{"formula": "Si dangling bond (backed by three O) with added CH3 near the interface of SiO2 on Si0.75Ge0.25(110) strained to Si", "case": "in the amorphous SiO2, 4.3 Å away from interface 2", "xc": "HSE06 hybrid DFT", "remark": "one site in one model; the site was built around H, so may be tight; a lower structure may be missing; not checked against measurements", "passivation reaction energy (negative if exothermic) exchanging atoms with graphite and H2 molecules (Fermi level at mid-gap of Si0.75Ge0.25) [eV]": -2.70, "reaction energy of passivation by CH4 with 1/2 H2 released (negative if exothermic), E_F at mid-gap of Si0.75Ge0.25 [eV]": -1.33}